1. beta-Ga2O3, N-Zn pair (N_O–Zn_Ga), charge +3, spin 1/2, on the Ga site with 4 O at a mean 1.84 Å and the O site with 3 Ga at a mean 1.91 Å, about Cs symmetry, nucleus: Ga with 4 O at 1.78 to 1.97 Å, 2.64 Å from the atom with the most spin, mean of 2 alike: HSE06 (remark: the isotropic part lacks core polarization) A_iso(⁶⁹Ga) 79.6 MHz, ⁶⁹Ga anisotropic hyperfine parameter b (A∥ = a + 2b) 5.94 MHz
2. hexagonal GaN, Li-Sc pair (Li_Ga–Sc_Ga), charge -1, spin 1/2, about C1 symmetry, nucleus: Ga with 4 N at 1.92 to 1.95 Å, 1.95 Å from the atom with the most spin: HSE06 (remark: the isotropic part lacks core polarization) A_iso(⁶⁹Ga) -93.4 MHz, ⁶⁹Ga anisotropic hyperfine parameter b (A∥ = a + 2b) 2.75 MHz
3. ZB AsGa, Ga-Ga pair (Ga_As–Ga_As), charge -1, spin 1/2, about C1 symmetry, nucleus: Ga with 3 As at 2.45 Å and 1 Ga at 2.55 Å, 2.55 Å from the atom with the most spin: DD-PBE0 on HSE06 geometries (remark: sensitive to the k-mesh; the isotropic part lacks core polarization) A_iso(⁶⁹Ga) 222 MHz, ⁶⁹Ga anisotropic hyperfine parameter b (A∥ = a + 2b) 47.9 MHz
4. zinc-blende GaP (space group F-43m, No. 216), Mg-O pair (Mg_Ga–O_P), charge -1, spin 1/2, about Cs symmetry, nucleus: Ga with 4 P at 2.36 to 2.37 Å, 3.9 Å from the atom with the most spin: r²SCAN on HSE06 geometries (remark: the isotropic part lacks core polarization; in a test radical the isotropic part was over 25% off the all-electron value) A_iso(⁶⁹Ga) 95.0 MHz, ⁶⁹Ga anisotropic hyperfine parameter b (A∥ = a + 2b) 4.74 MHz